According to PET-OMat-S (machine-learned potential), the ZrNiSi₂(100) surface (Pmn2₁) (5.8 Å film) has a surface energy of 1.40 J/m2.
At the vdW-DF-cx level, the B2 NiMn(110) surface (8.3 Å film) shows a surface energy of 2.46 J/m2.